Calculated properties

the aqueous cleavage of the Si-H bond of SiH(SiH3)(OH)-H (a cluster model of silicon) by OH⁻, 3 further explicit waters, etchant at 1 mol/L, an alternative to the lowest path found, associative path / PBE0-D3(BJ)/SMD//B3LYP-D4 (remark: this method missed its lab check) / Δ‡G at 25 °C (greatest increase from the reactants or any preceding local minimum) 53.6 kJ/mol
breaking of the Si-N bond by F⁻(aq) in silicon nitride modeled as the cluster Si(NH₂)₃-NH₂, 1 further explicit water, etchant at 1 mol/L, associative path / ωB97M-V/C-PCM//B3LYP-D4 (remark: this method missed its lab check; with so few waters the barrier may be far off; ωB97M-V's Si-N barriers are far below those from measured etch rates) / Δ‡G at 25 °C (greatest increase from the reactants or any preceding local minimum) 71.1 kJ/mol / log10(k_Eyring/s⁻¹) per bond at 25 °C with 1 mol/L etchant 0.3
HF₂⁻-induced Ge–O bond breaking in the oxidized-SiGe model compound Ge(OH)₃-OSiH₃ in water, 1 further explicit water, etchant at 1 mol/L, associative path / LC-ωPBE-D3(BJ)/SMD//B3LYP-D4 (remark: this method missed its lab check; with so few waters the barrier may be far off) / Δ‡G at 25 °C (greatest increase from the reactants or any preceding local minimum) 31.9 kJ/mol / log10(k_Eyring/s⁻¹) per bond at 25 °C with 1 mol/L etchant 7.2
the aqueous oxidation of the Ge-Ge bond of Ge(OH)F2-GeH3 (a cluster model of germanium) by H2O2, 3 further explicit waters, etchant at 1 mol/L, an alternative to the lowest path found, multistep oxidation / ωB97M-V/SMD//B3LYP-D4 (remark: this method missed its lab check; ωB97M-V's barriers for Ge and SiGe are far above those from measured etch rates) / Δ‡G at 25 °C (greatest increase from the reactants or any preceding local minimum) 114.9 kJ/mol
aqueous cleavage of the Si-O bond of Si(OH)2F-OH by HO2⁻ (keeping its O-O bond), 3 further explicit waters, etchant at 1 mol/L, associative path / DLPNO-CCSD(T)/CBS//B3LYP-D4 plus ωB97M-V/SMD solvation (remark: this method missed its lab check) / Δ‡G at 25 °C (greatest increase from the reactants or any preceding local minimum) 62.3 kJ/mol / log10(k_Eyring/s⁻¹) per bond at 25 °C with 1 mol/L etchant 1.9
aqueous-phase H₂O₂/NH₃ oxidation of the Si–Si bond in a SiH₂F-SiH₃ cluster representing silicon, 3 further explicit waters, etchant at 1 mol/L, its parts already together, an alternative to the lowest path found, multistep oxidation / LC-ωPBE-D3(BJ)/SMD//B3LYP-D4 (remark: this method missed its lab check) / Δ‡G at 25 °C (greatest increase from the reactants or any preceding local minimum) 51.7 kJ/mol
Si-Si bond oxidation in an aqueous medium with ClO⁻ as the oxidant (silicon represented by a SiH(SiH₃)(OH)-SiH₃ cluster), 3 further explicit waters, etchant at 1 mol/L, one-step oxidation / DLPNO-CCSD(T)/CBS//B3LYP-D4 plus ωB97M-V/SMD solvation (remark: this method missed its lab check; only the oxidant's O transfer was searched, and its Cl transfer may be much faster) / Δ‡G at 25 °C (greatest increase from the reactants or any preceding local minimum) 42.7 kJ/mol / log10(k_Eyring/s⁻¹) per bond at 25 °C with 1 mol/L etchant 5.3
the aqueous cleavage of the Si-O bond of SiF3-OSi(OH)3 (a cluster model of SiO2) by water, 6 further explicit waters, in pure water, associative path / ωB97M-V/SMD//B3LYP-D4 (remark: this method missed its lab check) / Δ‡G at 25 °C (greatest increase from the reactants or any preceding local minimum) 28.3 kJ/mol / log10(k_Eyring/s⁻¹) per bond at 25 °C in pure water 7.8